Task: estimate the r²SCAN result for MoRu in C2/m.
Answer: unscreened intraband plasma energy 5.70 eV, minimum unscreened plasma energy over polarizations 5.03 eV, lowest plasmon frequency 11.07 eV, −ε1/ε2 at 633 nm 0.09, total solar absorptance of an opaque surface 30 % and visible light transmittance of a 10 nm film 10 %

Task: estimate the r²SCAN result for CaPdGa11 in C2/m.
Answer: unscreened intraband plasma energy 5.91 eV, minimum unscreened plasma energy over polarizations 5.33 eV, lowest plasmon frequency 13.49 eV, −ε1/ε2 at 633 nm 0.89, total solar absorptance of an opaque surface 20 % and visible light transmittance of a 10 nm film 11 %